Calculated properties

Task: estimate the DFT-r2SCAN result for a BaMnPF(100) slab (space group P4/nmm) (7.9 Å film).
Answer: net spin moment 0.99 μ_B/atom

Task: estimate the DFT-PBEsol result for CoPt$_3$Cu$_3$ (space group R3m).
Answer: net spin moment 0.24 μ_B/atom

Task: estimate the HISS result for a TlCrOsO$_6$(11$\bar{2}$0) slab (space group P312) (10.2 Å film).
Answer: net spin moment 0.22 μ_B/atom

Task: estimate the DFT-HSE06 result for Mn$_4$CoNiAl$_2$ (space group P$\bar{4}$m2) (remark: doubtful).
Answer: net spin moment 0.38 μ_B/atom